monoclinic RaLaCl$_{4}$ (space group C2/c, #15) was studied in r2SCAN+rVV10, where its electrons per atom (filled shells, La 5d) equals 1.7, its band centre from the Fermi level (filled shells, La 5d) equals -4.29 eV, its electrons per atom (filled shells, La 4f) equals 0.2, its band centre from the Fermi level (filled shells, La 4f) equals -3.30 eV, its electrons per atom (filled shells, Cl 3p) equals 5.6 and its band centre from the Fermi level (filled shells, Cl 3p) equals -6.63 eV.

Within r2SCAN+rVV10, orthorhombic PbIn$_{4}$S$_{7}$ (space group Pmn2$_{1}$, #31) is found to have a volume of 27.1 Å³/atom.

orthorhombic LaB$_{2}$O$_{4}$F (space group Pbca, #61) was studied in r2SCAN, where its shear modulus equals 35.7 GPa, its Young's modulus equals 94.0 GPa, its Poisson ratio equals 0.32, its density equals 4.23 g/cm³, its hydrostatic bulk modulus equals 81.9 GPa and its universal anisotropy index equals 2.2.

orthorhombic HgZnSe$_{2}$ (space group Pmn2$_{1}$, #31) was studied in HSE06, where its calculated least direct gap equals 0.85 eV, its calculated band gap with spin-orbit coupling equals 0.78 eV and its calculated least direct gap with spin-orbit coupling equals 0.78 eV.

Fe5Co (space group P4/mmm) was studied in r2SCAN, where its mean Bader charge (Fe) equals 0.05 e and its mean Bader charge (Co) equals -0.26 e.

hexagonal Cs$_{3}$Mn$_{2}$H$_{9}$ (space group P6$_{3}$/mmc, #194) was studied in r2SCAN, where its net moment equals 0.00 μB/atom.

Within r2SCAN, orthorhombic Mg$_{5}$Bi (space group Cmmm, #65) is found to have a states at the Fermi level of 0.39 per eV per atom.

Within r2SCAN, rhombohedral Mg$_{2}$Pd$_{4}$SnSb (space group R-3m, #166) is found to have a mean Bader basin volume (Mg) of 5.6 Å³, a mean Bader basin volume (Pd) of 20.9 Å³, a mean Bader basin volume (Sn) of 19.0 Å³ and a mean Bader basin volume (Sb) of 21.3 Å³.

Within r2SCAN, orthorhombic TaNb$_{2}$Rh (space group Ama2, #40) is found to have a reflectance (450 nm) of 66 %, a reflectance (550 nm) of 66 %, a reflectance (633 nm) of 66 % and a reflectance (650 nm) of 66 %.

Within r2SCAN, hexagonal FeAl$_{6}$Ge$_{2}$ (space group P-62m, #189) is found to have a shear modulus of 53.9 GPa, a Young's modulus of 136 GPa, a Poisson ratio of 0.26, a density of 4.24 g/cm³, a hydrostatic bulk modulus of 92.1 GPa and a universal anisotropy index of 0.11.

Within r2SCAN+rVV10, orthorhombic Rb$_{2}$Zn$_{5}$Sb$_{4}$ (space group Cmcm, #63) is found to have an absorption of a small sphere in water (400 to 700 nm) of 7.9 μm²/μm³ and an absorption of a small sphere in water (700 to 1350 nm) of 1.9 μm²/μm³.

Within r2SCAN+rVV10, orthorhombic C$_{6}$H$_{6}$CrN$_{4}$S$_{2}$ (space group P2$_{1}$2$_{1}$2$_{1}$, #19) is found to have an electron mass (along a) of 1.2 m_e and an electron mass (along b) of 1.3 m_e.

Ca3Rh2P3 (space group Cmcm) was studied in r2SCAN, where its mean interband ε2 from 800 to 2500 nm equals 20.

Within r2SCAN, monoclinic HgCd$_{2}$O$_{2}$Cl$_{2}$ (space group C2/m, #12) is found to have a calculated least direct gap with spin-orbit coupling of 1.99 eV.

trigonal FrIn$_{3}$I$_{8}$ (space group P-3m1, #164) was studied in r2SCAN+rVV10, where its nearest neighbours (In–I) equals 2.70 Å and its nearest neighbours (Fr–I) equals 3.94 Å.

Within r2SCAN, trigonal Mg$_{6}$In$_{3}$Al (space group P-3m1, #164) is found to have a states at the Fermi level of 0.38 per eV per atom.

Within r2SCAN, orthorhombic RhPtZnGa (space group Pmmm, #47) is found to have an interband ε2 (0.5 eV) of 66, an interband ε2 (0.75 eV) of 45, an interband ε2 (1 eV) of 27, an interband ε2 (1.25 eV) of 22, an interband ε2 (1.5 eV) of 20 and an interband ε2 (2 eV) of 16.

Within r2SCAN+rVV10, triclinic C$_{8}$H$_{10}$BLiO$_{10}$ (space group P-1, #2) is found to have a quadrupole coupling size (B) of 0.488 MHz and a highest NQR line (B) of 0.250 MHz.

Ca2InSbO6 (space group P21/c) was studied in r2SCAN, where its mean Bader charge (Ca) equals 1.61 e, its mean Bader charge (In) equals 1.99 e, its mean Bader charge (Sb) equals 3.05 e and its mean Bader charge (O) equals -1.38 e.

Within r2SCAN+U, monoclinic Li$_{4}$NiMoO$_{6}$ (space group C2, #5) is found to have a volume of 8.9 Å³/atom.

Within HSE06, Cu2GeTeSe2 (space group Imm2) is found to have a calculated band gap of 0.46 eV.

Within r2SCAN, tetragonal NiIr$_{3}$Si$_{2}$ (space group P-4m2, #115) is found to have a states at the Fermi level of 0.54 per eV per atom.

Within r2SCAN, monoclinic Sr$_{2}$NpPuO$_{6}$ (space group P2$_{1}$/c, #14) is found to have a site moments (Np) of 2.56 μB and a site moments (Pu) of 3.62 μB.

trigonal Ba$_{3}$CaSn$_{2}$O$_{6}$ (space group P-3m1, #164) was studied in r2SCAN, where its electrons per atom (filled shells, O 2p) equals 5.2 and its band centre from the valence band top (filled shells, O 2p) equals -2.27 eV.